DFT results

Q: What does PBEsol on HSE06 geometries give for an In vacancy in c-In$_2$O$_3$ (charge +2, spin 3/2, on the In site with 6 O at a mean 2.19 Å, about C2 symmetry, nucleus: In with 6 O at 2.13 to 2.20 Å, 2.17 Å from the atom with the most spin, mean of 2 alike) (remark: a lower, rearranged state exists; the state is in doubt; the ground state is unsure; not a gapped ground state in this method)?
A: The quadrupole coupling eQVzz/h of ¹¹⁵In is -116 MHz and the net spin on the atom (in its Voronoi cell) is -0.003 electrons.

Task: estimate the HSE06 result for a vacancy–W defect pair (V$_\text{Zn}$–W$_\text{In}$) in InGaZnO$_4$ (P2/m, No. 10) (Ga and Zn ordered in rows, charge +2, spin 1/2, on the In site with 6 O at a mean 2.19 Å, about C1 symmetry, nucleus: In with 6 O at 2.13 to 2.29 Å, 3.27 Å from the atom with the most spin) (remark: not fully relaxed).
Answer: quadrupole coupling eQVzz/h of ¹¹⁵In 197 MHz, field-gradient asymmetry η 0.20, net spin on the atom (in its Voronoi cell) -0.001 electrons, net s spin on the atom (in its PAW sphere) -0.001 electrons and net p spin on the atom (in its PAW sphere) -0.001 electrons